DFT results

Crystal	Symmetry	Case	Method	Result
GaInAg2Se4	I-4, tetragonal	1 + 1 superlattice	DFT (r2SCAN)	density ρ 5.619 g/cm^3; mean nearest-neighbour distance 2.504 angstrom; cell length a 6.079 angstrom; length of lattice vector c 11.45 angstrom; average distance from In to its 4 nearest neighbors 2.607 angstrom; average distance from Ga to its 4 nearest neighbors 2.423 angstrom
Nb2S3Te	P3m1, trigonal	-	rev-vdW-DF2	density ρ 5.407 g/cm^3; mean nearest-neighbour distance 2.531 angstrom; cell length a 3.407 angstrom; length of lattice vector c 12.52 angstrom; average distance from Nb to its 6 nearest neighbors 2.563 angstrom